Simulation summary

| Crystal | Functional | Remark | lg(k_fwd/s⁻¹) at 200 °C | lg(k_fwd/s⁻¹) at 300 °C | lg(k_fwd/s⁻¹) at 400 °C | Base-10 logarithm of the per-site reverse rate constant in s⁻¹ at 300 °C and unit coverages |
|---|---|---|---|---|---|---|
| dissociation of adsorbed CH2N into adsorbed CH2 and N on Mo(110) | harmonic transition-state theory on r²SCAN+rVV10//rev-vdW-DF2 | the same calculation in rev-vdW-DF2 missed its lab check on barriers | 3.9 | 5.6 | 6.7 | -2.9 |